Calculated properties

ZrC [No. 225], stretched along [111], otherwise unconstrained; r²SCAN (remark: past the first instability in r2SCAN); lowest phonon frequency at 17.5% tensile strain (small-supercell wavevectors, translational modes excluded, negative if imaginary) -1.50 THz; lowest phonon frequency at 20% tensile strain (small-supercell wavevectors, translational modes excluded, negative if imaginary) -2.42 THz; lowest phonon frequency at 30% tensile strain (small-supercell wavevectors, translational modes excluded, negative if imaginary) -4.09 THz
CH3CH(CH3)OH* → CH3CH(CH2)OH* + H* on Ru(0001) precovered with 5.9 CH3/nm², A = 1.02 nm²; RPBE//rev-vdW-DF2; ΔETS relative to the clean surface (gas-phase reference for both) 0.69 eV
Ni2Al3 [No. 164], vacancy-mediated lithium diffusion, substitutional on the Ni site, paired with V_Ni; PBEsol on r²SCAN geometries (remark: the same calculation in r2SCAN missed its lab check; the whole cell distorts, so it may depend on the cell's size); Q at fixed vacancy concentration 2.44 eV
amorphous Si3N4 surface terminated with 4.3 NH2 and 4.3 NH per nm², etch step (*N)3Si(NH2) + HCl(g) → (*N)3SiCl + NH3(g) (HCl replacing NH2), Si site with initial Si-N bond lengths of 1.73, 1.73, 1.79 and 1.79 Å, cleavage of the 1.73 Å bond, 1.16 nm² surface cell; rev-vdW-DF2//r²SCAN+rVV10 (remark: not checked against measurements; its edge-sharing tetrahedra may be unusually reactive; one patch of a glass that a learned potential made; one site of one small amorphous model; the surface is metastable, as it has a lower form); reaction energy from separated reactants to separated products -0.48 eV; reaction energy from separated reactants to adsorbed products -0.97 eV; desorption energy E_des of the volatile product 0.48 eV